crystal, space group, case, method, remark, result
gas-phase reaction Si(NHtBu)4 → Si(NHtBu)3 + NHtBu, -, -, ωB97M-V//PBE0-D3(BJ), not checked against measurements, "bond dissociation enthalpy at 298 K 441.8 kJ mol⁻¹; ΔG (298 K, 1 bar) 378 kJ mol⁻¹; ΔG (500 K, 1 bar) 333 kJ mol⁻¹; ΔG (700 K, 1 bar) 288 kJ mol⁻¹"
amorphous hydrogenated silicon carbonitride (a-SiCN:H) containing 21 at.% hydrogen (Si46N32C26H28 model), -, "reaction Si-N + H2O → Si-OH + H-N of one molecule with one Si-N bond, at one 1.84 Å bond picked for a low transition state, with the attacked Si bonded to 1 N and 3 C, and the leaving N to 3 Si at angles of 84° and 132° to the bond", rev-vdW-DF2 on r2SCAN+rVV10 geometries, the same calculation in r2SCAN+rVV10 missed its lab check on reaction energies; the glass is a bond-switching model; this glass's gap and easiest reactions may be those of defects, "net reaction energy E_rxn (reference: molecule in vacuum and empty glass matrix, negative values favorable) -1.50 eV"
"H2O2 adsorbed on Si(100)-(2×1), with one NH2 and one H on each dimer, and every NH2 on the same side of the row", -, "coverage 0.85 per nm², intact", r2SCAN+rVV10, "at best metastable, as a reacted form is lower in r2SCAN+rVV10", slab deformation energy 0.12 eV; E(adsorbate in adsorbed geometry) − E(relaxed free adsorbate) 0.03 eV; interaction energy of the strained adsorbate and surface in the distortion/interaction analysis -0.81 eV; nonlocal correlation contribution to the adsorption energy (dispersion) -0.15 eV; change in zero-point energy upon adsorption 0.05 eV; harmonic wavenumber of the highest-frequency adsorbate mode 3644 1/cm
adsorbate-free Ru(0001), -, "surface Ru atom (bonded to H and 9 Ru; level with the adsorbate-free surface's top heavy atom; one of 3 alike) beside the adsorbed product of the step H2O → OH* + H* (H2O dissociates at a bond to H), coverage 0.99 per nm²", RPBE ΔSCF on r2SCAN+rVV10 geometries, the product may have lower forms, Ru 3d5/2 core-level binding energy relative to EF (calibrated against one experimental peak) 279.71 eV; ruthenium 3d5/2 core-electron binding energy shift (ΔCEBE) from the same level in the substrate -0.29 eV
the reaction AlH2(EtCp)* → AlH2* + (EtCp)* on Al-terminated RuAl(100), -, -, optB88-vdW//rev-vdW-DF2, the same calculation in rev-vdW-DF2 missed its lab check, transition-state energy relative to the adsorbed reactant 0.77 eV; ETS − E(gas-phase reactant) -1.89 eV
amorphous In-Ga-Zn-O (In:Ga:Zn = 3:1:2), -, "O atom (bonded to 3 In and 1 Zn; 2.71 Å from the defect) at an O vacancy holding one H (charge +1; as H on metal; the missing O was bonded to 3 In; nearest metals In at 2.0 Å, In at 2.3 Å, In at 2.5 Å, Zn at 3.6 Å and In at 3.7 Å)", r2SCAN, "not checked against measurements; a learned potential made the glass; without the cell's charged background, about 0.2 eV higher per unit of positive charge; with the core hole its sign may differ", initial-state O 1s binding energy relative to the average for oxygen in the defect-free film 0.28 eV; defect-induced initial-state shift in the O 1s binding energy of the same atom 0.55 eV
adlayer of dmap on Al/Ni-terminated NiAl(110), -, "1.64 nm² cell, dmap: 1-dimethylamino-2-propoxide", rev-vdW-DF2, "not checked against measurements; the surface itself rearranges; at best metastable in rev-vdW-DF2; a forced packing, past saturation", "integral formation energy per adsorbate at 4.9 nm⁻² coverage, vs. CH4(g), H2O(g), NH3(g) and H2(g) 4.30 eV"
Lu2Pd2Pb, P4/mbm, r2SCAN structure, HSE06 + Boltzmann transport with a constant mean free path, not checked against measurements, "three-axis average of the transverse orbital MR at a field-mean free path product of 100 T nm 1.5 %; three-axis average of the transverse orbital MR at a field-mean free path product of 1000 T nm 36 %; longitudinal orbital MR (three-axis average, field × mean free path = 100 T nm) 0.66 %; longitudinal orbital MR (three-axis average, field × mean free path = 1000 T nm) 9.0 %"